First-principles data

| Compound | Space group | Theory | Average DOS within approximately ±0.4 eV of the Fermi level [states/eV per atom] |
|---|---|---|---|
| NiCuAl2 | P4/mmm | DFT-PBEsol | 0.234 |